DFT results

stannite-type Cu2CdSiTe4, +0.5% biaxial strain in the (001) plane by HSE => theoretical E_g (direct) 1.267 eV, E_strain 0.280 meV/atom, direction-averaged in-plane stress σ_ip (positive for tension) 0.313 GPa
La2PtCuZn4 in Amm2 by GGA-PBEsol => theoretical band gap E_g 0.00 eV
Ta3Cr2MoCo3Pt3 in P-1 by GGA-PBEsol => magnetic moment per atom 0.14 μB per atom
BaFCl in P4/nmm by QSGW => theoretical band gap E_g 9.06 eV
Pd3Ag2AuO6 in P2/m by GGA-PBEsol => E_f -0.31 eV/atom
half-Heusler HfPtGe, +0.8% biaxial strain in the (111) plane by HSE => theoretical E_g (direct) 1.880 eV
InAl3P4 in Amm2, at 1.5 GPa by HSE => theoretical band gap E_g 2.04 eV
Cu2CdSnS2Te2 in Fmm2, at 1 GPa by HSE12s => theoretical band gap E_g 0.66 eV
ordered Ga0.6In0.4As0.8Sb0.2 in Cm by HISS => theoretical E_g (direct) 1.112 eV, direction-averaged hole mass m_h (harmonic mean) 0.129 m_0
LaCu2Zn2 in I4/mmm by r²SCAN => theoretical band gap E_g 0.00 eV
NaSnAs in P3m1 by GGA-PBEsol => lowest optical-branch frequency at the BZ center (negative for an imaginary mode) 95.54 cm-1
HfNbSnC in P-3m1 by MS-PBEl => E_f -0.67 eV/atom
CaLaAgSe3 in P21/m by LDA => volume 24.5 Å^3/atom
ordered BaYAs0.5P0.5 in Imma by HSE03 => volume 36.6 Å^3/atom
CuMoO4-III by r²SCAN (remark: not the ground state) => highest spin moment of any atom 0.686 Bohr magnetons
CuSn3O4 in Amm2 by r2SCAN+rVV10 => lowest optical-branch frequency at the BZ center (negative for an imaginary mode) 72.49 cm-1